DFT results

vanadium gallium silicide V$_4$Ga$_3$Si$_5$ (space group P1, no. 1) / DFT (PBEsol) / DOS within ~0.4 eV of E$_F$ 0.513 states/eV per atom